We ran PBEsol on HSE06 geometries on a silicon antisite on the carbon site in 3C-SiC (No. 216) (3C polytype, charge +1, spin 1/2, about Cs symmetry, nucleus: Si with 3 C at 1.86 to 1.88 Å and 1 Si at 2.16 Å, 2.16 Å from the atom with the most spin, mean of 2 alike) (remark: the isotropic part lacks core polarization) and found that its isotropic hyperfine interaction with the ²⁹Si nucleus is 4.15 MHz and its axial spin-dipolar term b of the ²⁹Si A-tensor (A∥ = a_iso + 2b) is -2.45 MHz.
We ran r2SCAN on HSE06 geometries on the complex formed by a substitutional tellurium impurity and a substitutional gold impurity in Si (charge +1, spin 1, about C3v symmetry, nucleus: Si with 4 Si at 2.35 to 2.36 Å, 5.92 Å from the atom with the most spin, mean of 6 alike) (remark: the ground state is unsure; the isotropic part lacks core polarization) and found that its isotropic hyperfine interaction with the ²⁹Si nucleus is -12.1 MHz and its axial spin-dipolar term b of the ²⁹Si A-tensor (A∥ = a_iso + 2b) is -2.33 MHz.